Li3PSe4 [Pmn2_1, no. 31]
functional: GGA-PBEsol
conduction-band effective mass: 0.63 m0